Q: What does LDA (VWN) give for the (112̄0) SrCu₃ surface (No. 166) (8.3 Å film)?
A: The density of states within about 0.2 eV of the Fermi level is 0.417 states/eV per atom.

Q: What does GGA-PBEsol give for MgLa₃Zn₄ (No. 166)?
A: The density of states within about 0.2 eV of the Fermi level is 0.788 states/eV per atom, the shear modulus (Hill average) is 22.97 GPa, the Young's modulus (Hill average) is 60.00 GPa, the elastic constant C11 is 90.17 GPa, the elastic constant C12 is 38.37 GPa and the elastic constant C13 is 32.40 GPa.

Q: What does GGA-PBEsol give for a slab cut parallel to the (101̄1) plane of YSi₂ (about 8 Å thick) (remark: doubtful)?
A: The density of states within about 0.2 eV of the Fermi level is 0.344 states/eV per atom.

Task: estimate the HSE06 result for the (101̄0) O3-LiMoO₂ surface (4.0 Å film).
Answer: density of states within about 0.2 eV of the Fermi level 0.115 states/eV per atom

Q: What does HSE06 give for SrMgPdGe2 (I-4m2)?
A: The density of states within about 0.2 eV of the Fermi level is 0.261 states/eV per atom.

Q: What does HSE06 give for the (101) surface of Nb5Pd4Au (P4/mmm) (11.1 Å film)?
A: The density of states within about 0.2 eV of the Fermi level is 0.652 states/eV per atom.

Q: What does HSE06 give for the (010) La₂WMoC₃ surface (No. 8) (8.5 Å film)?
A: The density of states within about 0.2 eV of the Fermi level is 0.329 states/eV per atom.

Q: What does HSE06 give for Pt₈Al (No. 139)?
A: The density of states within about 0.2 eV of the Fermi level is 0.688 states/eV per atom.

Q: What does r²SCAN give for the (0001) GdCd₃ surface (No. 194) (4.9 Å film)?
A: The density of states within about 0.2 eV of the Fermi level is 0.617 states/eV per atom, the spin polarisation near the Fermi level is 7.66 % and the largest spin moment on one atom is 7.047 μB.

Q: What does SG4 give for the (100) Ti₃MoGa₂ surface (No. 65) (4.3 Å film)?
A: The density of states within about 0.2 eV of the Fermi level is 1.306 states/eV per atom.

Task: estimate the GGA-PBEsol result for the (010) surface of Ta2Se3 (P21/m) (6.7 Å film).
Answer: density of states within about 0.2 eV of the Fermi level 0.460 states/eV per atom

Task: estimate the HSE06 result for TaMo₃C₂N₂ (No. 187).
Answer: density of states within about 0.2 eV of the Fermi level 0.192 states/eV per atom

Q: What does r²SCAN give for CaMgYZn (No. 216)?
A: The density of states within about 0.2 eV of the Fermi level is 0.628 states/eV per atom and the mean Fermi velocity is 5.032 10⁵ m/s.

Task: estimate the r²SCAN result for UNi₂P₂ (No. 139).
Answer: density of states within about 0.2 eV of the Fermi level 0.734 states/eV per atom, spin polarisation near the Fermi level 43.17 % and largest spin moment on one atom 2.271 μB

Task: estimate the HSE12s result for the (112̄0) Hf₂ZrN₂ surface (No. 160) (9.6 Å film).
Answer: density of states within about 0.2 eV of the Fermi level 0.443 states/eV per atom

Q: What does HSE06 give for a slab cut parallel to the (100) plane of LaNi₂SnP (about 11 Å thick (on the ordered crystal's own axes))?
A: The density of states within about 0.2 eV of the Fermi level is 0.433 states/eV per atom.